{"compound": "regular As–As bond with an extra F near the interface of As-terminated GaAs(001) capped by Al₂O₃", "system": "1.0 Å into the GaAs from its upper (001) interface with Al₂O₃, arsenic-terminated (interface 1)", "method": "hybrid DFT (HSE06)", "remark": "one site in one model; one charge is only metastable; the passivant doesn't stay bonded at the defect; the defect moves or rebonds away from this site; includes a wider rearrangement of the stack; this method missed its lab check", "0/-1 trap level above the GaAs valence band edge [eV]": -0.24}